Calculated properties

Task: estimate the rSCAN result for an isolated sheet of PtSSe (remark: doubtful).
Answer: ionization energy 6.71 eV

Task: estimate the r²SCAN result for Tl2SiF6 in Fm-3m.
Answer: calculated lowest direct bandgap 5.373 eV

Task: estimate the PBE+D3(BJ) result for InGa2AlSe4 in P3m1 (+1% biaxial strain in the (0001) plane).
Answer: average volume per atom 26.0 Å³ per atom

Task: estimate the PET-OMat-S (machine-learned potential) result for B2 BeTi (remark: without LO-TO splitting).
Answer: top zone-centre optical mode 474 cm^-1

Q: What does r²SCAN give for an isolated sheet of ordered Ge0.5Sn0.5SSe (isotropic in-plane strain of +2.4%)?
A: The ionization energy is 6.38 eV.

Task: estimate the PBE0@PBE result for HgMg2S3 in P63mc.
Answer: calculated lowest direct bandgap 2.730 eV

Q: What does LDA give for thorium boride (ThB12) in Fm-3m (+2.4% equibiaxial strain in (111))?
A: The electronic density of states near the Fermi level (within about 0.4 eV) is 0.135 states/eV per atom, the strain energy Es is 17.78 meV per atom and the average in-plane stress (tensile positive) is 13.91 GPa.

Q: What does PBEsol give for intermetallic CsK2 in P63/mmc (-3% equibiaxial strain in (0001))?
A: The calculated energy band gap is 0.00 eV.

Task: estimate the r²SCAN result for In6As5Sb in Pm (+1.5% shear, axes [010] and [100]) (remark: doubtful: the k-mesh, or the interpolation on it, may be too coarse).
Answer: average nearest-neighbour interatomic distance 2.656 angstrom, smallest first-neighbour distance of indium 2.627 angstrom and maximum distance from In to its first-shell neighbors 2.806 angstrom

Q: What does PBEsol give for intermetallic PdAuBi8 in C222?
A: The electronic density of states near the Fermi level (within about 0.2 eV) is 0.581 states/eV per atom.

Q: What does PBEsol give for lacunar spinel V4AlS8 in F-43m?
A: The electronic density of states near the Fermi level (within about 0.4 eV) is 0.484 states/eV per atom and the highest spin magnetic moment among all atomic sites is 1.056 Bohr magnetons.

In experiments on CoCl2 (R-3m), the ordered moment is 3.1 μB (rhombohedral, for Co, neutron diffraction).
Task: estimate the r²SCAN+rVV10 result for CdCl2-type CoCl2.
Answer: elastic stiffness c44 6.86 GPa, highest spin magnetic moment among all atomic sites 2.602 Bohr magnetons and ν_VRH 0.281

Experiment gives NiF2 (P42/mnm) a formation enthalpy of -667.3 kJ/mol (298 K).
Task: estimate the PBE result for rutile NiF2 (remark: not the ground state; doubtful: it includes the strain energy of another functional's geometry).
Answer: heat of formation -1.73 eV per atom

Q: What does SevenNet-l3i5 (machine-learned potential) give for PbCaSb4O12 in P-31m?
A: The average volume per atom is 14.6 Å³ per atom.

Task: estimate the r²SCAN result for lanthanum thorium tungsten boride (LaThW2B8) in Amm2 ((001)-plane biaxial strain: +1.5%, cell clamped out of plane).
Answer: average nearest-neighbour interatomic distance 2.073 angstrom, smallest first-neighbour distance of boron 1.750 angstrom and maximum distance from B to its first-shell neighbors 2.092 angstrom

Task: estimate the PBE result for Cu in Fm-3m (+1.6% biaxial strain in the (001) plane) (remark: doubtful).
Answer: average in-plane stress (tensile positive) 1.173 GPa